Compound, Space group, Method, Smallest first-neighbour distance of zinc [angstrom], d_max from Zn to its first coordination shell [angstrom]
MgZnO2, Cm, DFT (PBE), 1.990, 2.019
Na6ZnSn2, C2/m, DFT (r2SCAN), 2.561, 2.561